| compound | symmetry | system | theory | remark | result |
|---|---|---|---|---|---|
| ZrCp(NMe2)3 adsorbed on amorphous Si3N4 with 4.3 NH2 and 4.3 NH per nm² | - | intact molecule, surface coverage 0.86 nm^-2 | rev-vdW-DF2//r2SCAN+rVV10 | not checked against measurements; partly dissociated, with a bond stretched by over 18%; one small patch, and a learned potential made the glass; the surface is metastable, as it has a lower form; a bond of the surface opens | adsorption energy (negative if bound) -1.39 eV |
| Si(001)-(2×1):H surface, apart from the reacting sites | - | reaction SiH2Cl2(g) → SiH2Cl* + Cl* (dissociative adsorption) at neighbouring atoms of two dimers in one row (bare Si and bare Si), in-plane supercell area 2.36 nm² | RPBE//r2SCAN+rVV10 | not checked against measurements | adsorption energy before reaction (negative if bound) 0.25 eV; reaction energy (from the separated reactants to the product) -1.81 eV |
| gas-phase ion-pair dissociation e⁻ + MoF$_6$ → MoF$_5$⁺ + F⁻ + e⁻ | - | - | B2GP-PLYP-D3(BJ)//ωB97X-D3(BJ) | not checked against measurements | thermochemical threshold energy at 0 K 10.38 eV |
| c-[CCCHCHCH]* → CCHCHCHC* on Ru(10$\bar{1}$1) | - | - | r2SCAN+rVV10//rev-vdW-DF2 | the same calculation in rev-vdW-DF2 missed its lab check; no saddle, as the path falls straight to the products | energy of the proposed path's top above the adsorbed reactant 0.76 eV |
| O₂Si≡Si• centre near the SiO$_2$/Si(110) interface | - | 1.4 Å into the amorphous SiO2 from interface 1, total charge 0, reaction: Si• + NH3 → Si-NH2 + H | LC-ωPBE | one path at one site in one model; the released atom ends up bonded, not free; an end point may not be fully relaxed; not checked against measurements | energy of the initial state relative to the neutral dangling bond alone and NH3 in the gas 0.45 eV |
| Cu | Fm$\bar{3}$m | solute element Al at the (111)-oriented free surface, surface: unreconstructed (557), step type: A, terrace width: 12.4 Å, step length per Al: 7.6 Å, substitution site: step-foot Cu (top layer) | PBEsol | - | height above the unrelaxed step edge -1.93 Å; offset from the unrelaxed step edge towards the lower terrace 1.53 Å; shortest Al-Cu distance 2.50 Å |
| fourth intermediate in the aqueous cleavage of the Si-N bond of Si(OSiH3)(NH2)2-NHSiH3 (a cluster model of silicon oxynitride) by acid hydrolysis with H3O⁺ | - | 3 further explicit waters, etchant at 1 mol/L, associative path; at this point: adduct | ωB97M-V/SMD//B3LYP-D4 | - | Si-N Wiberg bond order (bond to the leaving group) 0.68; intrinsic atomic orbital charge on the central Si 1.76 e; intrinsic atomic orbital charge on the leaving N -1.19 e |
| regular Al-O bond near the interface of Al2O3 on GaN(0001) | - | 1.6 Å into the amorphous Al2O3 from interface 1, the Ga face, (0001), of GaN against Al2O3, total charge 0, reaction: among the atoms of Al-O + HF, a step that breaks O-Al, Al-O and O-Al and forms Ga-O, O-Al, O-Al, O-Al, Al-O and Al-F | HISS | one path at one site in one model; a more direct path may be much lower; not checked against measurements | forward barrier 1.05 eV; reverse barrier 1.32 eV |
| dissociation of SiCl$_2$N(C(CH$_3$)(NCH$_3$))(CH$_3$)* into Me-amd* and SiCl$_2$* on Si-terminated NiSi$_2$(111) | - | Me-amd: N,N'-dimethylacetamidinate | harmonic transition-state theory on RPBE//rev-vdW-DF2 | - | log10 of the forward rate constant in s⁻¹ (200 °C) 3.3; log10 of the forward rate constant in s⁻¹ (300 °C) 5.0; log10 of the forward rate constant in s⁻¹ (400 °C) 6.2; log10 of the backward rate constant in s⁻¹ (300 °C, per site at unit coverages) 3.3 |
| splitting of cyclo[CH$_2$CH$_2$CH$_2$CH$_2$CH$_2$] into cyclo[CH$_2$CH$_2$CH$_2$CH$_2$CH] and atomic hydrogen on silicon-terminated tetragonal MoSi$_2$(112) (all species adsorbed) | - | - | harmonic transition-state theory on optB88-vdW//rev-vdW-DF2 | the same calculation in rev-vdW-DF2 missed its lab check on barriers | log10 of the forward rate constant in s⁻¹ (200 °C) -1.3; log10 of the forward rate constant in s⁻¹ (300 °C) 1.0; log10 of the forward rate constant in s⁻¹ (400 °C) 2.6; log10 of the backward rate constant in s⁻¹ (300 °C, per site at unit coverages) -5.4; log10 of the reaction probability per collision from the gas (300 °C) -10.4 |
| amorphous indium-zinc oxide (5:1 In:Zn) | - | In atom (bonded to 6 O at 2.07 to 2.42 Å), non-defective cell, melt-quench realization 1 | LAK on r2SCAN geometries | such values missed their lab check, which had only other elements; a learned potential made the glass | quadrupole coupling C_Q of ¹¹⁵In 192 MHz |
| Ag | Fm-3m | Cu-In pair (Cu on Ag's site and In on Ag's site), 108-site supercell, 4.13 Å apart, on lattice sites 4.11 Å apart, sharing 4 host neighbours | r2SCAN | this method missed its lab check on indium's pairs in Cu and Ag | binding energy (positive if they attract) -0.009 eV |
| a shorted capacitor of polar (Pca21) Hf0.5Zr0.5O2 (111) between Ir(111) electrodes | - | 4 cation planes thick, ordered alloy, fcc Ir strained to fit the film, abrupt single-domain model, polarization counted from cubic fluorite, at the interface that the polarization points toward | r2SCAN+rVV10 | not checked against measurements | distance from the film's outermost cations to the electrode's first plane 2.77 Å; buckling of the electrode's first plane 0.18 Å; Bader charge of the nearer half of the electrode -1.39 e/nm²; mean Bader charge of the film's outermost O -1.24 e; greatest height of the film's O beyond its outermost cations 0.78 Å |
| alpha-quartz SiO$_2$ | - | C–Ga complex (C$_{\mathrm{Si}}$–Ga$_{\mathrm{Si}}$), charge 0, C1 symmetry, local vibrational mode: the highest of 2, mainly a stretch of O-C | r2SCAN | - | share of the mode's kinetic energy (on the defect's C) 0.67; share of the mode's kinetic energy (on an O 1.24 Å from the defect's C) 0.29; angle of the motion from the c axis (for the defect's C) 51 degrees |
| amorphous indium-gallium oxide (3:1 In:Ga) | - | Ga atom (neighbours O at 1.85, 1.86 and 1.92 Å; nearest metal In at 3.16 Å; 1.8 Å from the defect) with the most spin in its sphere at an O vacancy (charge +1; the missing O was bonded to 2 In and 1 Ga; nearest metals Ga at 1.8 Å, In at 2.5 Å, In at 2.6 Å, Ga at 2.9 Å and In at 3.6 Å) | HSE06 on r2SCAN geometries | a learned potential made the glass; it may ionize in a larger cell; this form is never the stable one in HSE06 | net s spin on the atom (in its PAW sphere) 0.119 electrons; net p spin on the atom (in its PAW sphere) 0.111 electrons; net d spin on the atom (in its PAW sphere) 0.004 electrons |
| diamond-cubic Ge | Fd-3m | P on Ge's site next to interstitial H, at the measured lattice, charge 0, C3v symmetry, local vibrational mode: the 4th highest of 4 | r2SCAN | the structure may be metastable in r2SCAN | harmonic wavenumber 302 cm-1 |
| Al(EtCp)Cl2 adsorbed on Al/Co-terminated CoAl(110) | - | - | detailed balance with unit sticking on optB88-vdW//rev-vdW-DF2 | the same calculation in rev-vdW-DF2 missed its lab check on binding energies | log10 of the desorption rate constant in s⁻¹ (200 °C) -13.2; log10 of the desorption rate constant in s⁻¹ (300 °C) -7.6; log10 of the desorption rate constant in s⁻¹ (400 °C) -3.6 |
| BN_ads → B_ads + N_ads on the (211) surface of iridium | - | - | harmonic transition-state theory on rev-vdW-DF2 | this method missed its lab check on barriers; the barrier may be too low, as DFT didn't follow the whole path | log10 of the forward rate constant in s⁻¹ (200 °C) -0.6; log10 of the forward rate constant in s⁻¹ (300 °C) 1.8; log10 of the forward rate constant in s⁻¹ (400 °C) 3.4; log10 of the backward rate constant in s⁻¹ (300 °C, per site at unit coverages) 1.5 |
| S at the Σ19 (116)[1-10] symmetric tilt grain boundary in bcc Mo | - | one solute atom per 0.61 nm² | r2SCAN | not checked against measurements | free-surface segregation energy from a substitutional site in bulk Mo (negative if bound) (solute at its most stable site on either fracture surface) -5.07 eV |
| a free-standing (101) film of 10 cation layers cut from rutile (P42/mnm) TiO2 | - | bare | r2SCAN on r2SCAN+rVV10 geometries | not checked against measurements; these methods wrongly put other TiO2 phases below rutile | energy relative to the bulk rutile (P42/mnm) phase 194.8 meV per cation |
| low-density amorphous InGaZnO$_4$ (5.53 g/cm³) | - | O atom (bonded to 1 In, 1 Ga and 2 Zn; to 1 In, 1 Ga and 1 Zn without the defect; 3.92 Å from the defect) at an O vacancy (charge 0; the missing O was bonded to 3 In and 1 Ga; nearest metals In at 2.2 Å, Ga at 2.2 Å, In at 2.4 Å, In at 2.8 Å and In at 3.0 Å) | r2SCAN | not checked against measurements; a learned potential made the glass; with the core hole its sign may differ | initial-state O 1s binding-energy shift (relative to its element's mean in the defect-free film) -0.53 eV; initial-state O 1s binding-energy shift (relative to the same atom without the defect) -0.40 eV |
| gaseous ZrH3(SH) | - | name: trihydrido(sulfanyl)zirconium | ωB97X-D3(BJ) | - | Hirshfeld charge on the Zr atom 0.65 e; Hirshfeld charge on each lone H on the central Zr -0.18 e; Hirshfeld charge on the sulfanyl ligand -0.11 e |
| rhombohedral TiBaO$_3$ | R3m | substitutional Fe impurity at the Ba site, best-case growth conditions for incorporation, μ_Fe = 0 eV and μ_Ba = -4.01 eV with the elemental standard states as zero | r2SCAN with HSE06 band edges | not checked against measurements | formation energy with Fermi level at valence band top (charge +2) -2.24 eV; formation energy with Fermi level at valence band top (charge +1) -0.87 eV; formation energy with Fermi level at valence band top (charge 0) 1.56 eV; formation energy with Fermi level in mid gap 1.11 eV |
| Cl-terminated Si(001)-(2×1) | - | reaction H2(g) + Cl* → H* + HCl(g) (exchange with a surface group; the two bonds swap partners) at a surface Ge atom next to Ge, in-plane supercell area 2.36 nm² | RPBE//r2SCAN+rVV10 | not checked against measurements | activation barrier (from the adsorbed state) 2.19 eV; transition-state energy (relative to the separated reactants) 2.20 eV; reverse barrier (from the adsorbed products) 1.90 eV |
| TaCp(CO) adsorbed on N-terminated ε-TaN(10-11) | - | - | rev-vdW-DF2 | - | shortest bond from adsorbate Ta to surface N 2.03 Å; shortest bond from adsorbate Ta to surface Ta 2.93 Å; shortest bond from adsorbate C to surface Ta 2.25 Å; shortest bond from adsorbate O to surface Ta 2.15 Å; longest Ta-C bond length within the adsorbate 2.46 Å; longest C-C bond length within the adsorbate 1.43 Å |
| aqueous cleavage of the Si-H bond of Si(SiH3)3-H (a cluster model of silicon) by HF with HCl | - | explicit solvation by 3 extra waters, 1 molar etchant in preassociated form, direct channel, not via an adduct | PBE0-D3(BJ)/SMD//B3LYP-D4 | this method missed its lab check; the change with temperature is unreliable | log10 of the Eyring rate per bond in s⁻¹ (80 °C, 1 mol/L of preassociated etchant) -3.5 |
| gas-phase electron-impact dissociative ionization SiF$_2$(NH$_2$) + e⁻ → NH$_2$⁺ + SiF$_2$ + 2e⁻ | - | - | r2SCAN-D4//ωB97X-D3(BJ) | not checked against measurements | thermochemical threshold energy at 0 K 13.82 eV |
| gas-phase electron-impact dissociative ionization e + MoBr$_2$(CO)$_3$ → MoBr$_2$(CO)$_2$⁺ + CO + 2e | - | - | ωB97M-V//ωB97X-D3(BJ) | not checked against measurements; far from the other functionals; a ground state's spin is unsure | thermochemical threshold energy at 0 K 9.08 eV |
| amorphous In-Ga-Zn oxide (In:Ga:Zn = 10:1:1) | - | O atom (bonded to 3 In at 2.07 to 2.13 Å), defect-free, quenched sample 3 | HSE06 on r2SCAN geometries | such values missed their lab check; a learned potential made the glass | quadrupole coupling C_Q of ¹⁷O 4.02 MHz |
| AlH3 adsorbed on Al/Sc-terminated Al3Sc(111) | - | - | detailed balance with unit sticking on rev-vdW-DF2 | this method missed its lab check on binding energies; some starts fell apart, so it may be short-lived | log10 of the desorption rate constant in s⁻¹ (200 °C) -3.9; log10 of the desorption rate constant in s⁻¹ (300 °C) -0.5; log10 of the desorption rate constant in s⁻¹ (400 °C) 1.9 |
| isolated neutral Sc–Rb atom pair | - | lowest-energy state found, μ > 0 for Rb(δ+) polarity | scalar-relativistic r2SCAN | - | dipole moment (0.25 Å apart) 1.57 D; dipole moment (0.3 Å apart) 1.73 D; dipole moment (0.35 Å apart) 2.01 D; dipole moment (0.4 Å apart) 1.36 D; dipole moment (0.45 Å apart) 1.62 D; dipole moment (0.5 Å apart) 1.98 D |
| intermediate in the aqueous cleavage of the Si-B bond of Si(OH)3-BH3⁻ (a cluster model of boron-doped silicon) by HF2⁻ | - | 3 further explicit waters, etchant at 1 mol/L, direct path with no adduct; at this point: with the bond whole | ωB97M-V/SMD//B3LYP-D4 | continuum solvation is poor at so high a charge | Si-B Wiberg bond order (bond to the leaving group) 0.25; intrinsic atomic orbital charge on the central Si 1.87 e; intrinsic atomic orbital charge on the leaving B -0.38 e |